Calculated properties

Crystal & Case & Functional & Remark & Upper cutoff frequency for 50% of the cumulative phonon thermal conductivity [THz] & Mean free path below which phonons carry 50% of the heat [nm] \\
\hline
4H-SiC & platinum substituting for carbon (Pt_C), polytype 4H, quasicubic carbon site, 1×10^20 charge-neutral defects per cm³, RTA solution at 300 K & r2SCAN + T-matrix and Boltzmann transport & this method missed its lab check & 5.3 & 93 \\